DFT results

## InAl₃As₄ (space group P-43m), K at an interstitial site, chemically ordered alloy
r2SCAN with HSE06 band edges results
remark: the carriers may be the host's own; a lower state may be missing; a further charge may be stable
only stable charge state q: 1 e

## rhombohedral Bi2Se3 (space group R-3m), Al on Bi's site
HSE06 hybrid DFT results
remark: a further charge may be stable; this method missed its lab check
only stable charge state q: 0.00 e

## In₃AlAs₄ (space group P-43m), substitutional Er impurity at the Al site, chemically ordered alloy
DD-RSH-CAM results
only stable charge state q: 0.00 e

## rhombohedral Sb₂Te₃ (space group R-3m), Ni at an interstitial site
r2SCAN+rVV10 with HSE06 band edges results
remark: a lower state may be missing; a further charge may be stable; this method missed its lab check
only stable charge state q: 0.00 e

## BiSbTe₃ (space group P2/m), substitutional S impurity at the Te site, ordered alloy, 2n site, 1 Sb + 2 Bi nearest neighbours at a mean 3.04 Å
r2SCAN+rVV10 with HSE06 band edges results
remark: this method missed its lab check
only stable charge state q: 0.00 e

## alpha-GeSe, substitutional Be impurity at the Ge site
r2SCAN+rVV10 with HSE06 band edges results
only stable charge state q: 0.00 e

## Ge₄SeS₃ (space group P-1), substitutional Te impurity at the Se site, chemically ordered alloy
r2SCAN+rVV10 with HSE06 band edges results
only stable charge state q: 0.00 e

## galena (PbS) (space group Fm-3m), Ge on Pb's site
HSE06 hybrid DFT results
remark: this method missed its lab check
only stable charge state q: 0.00 e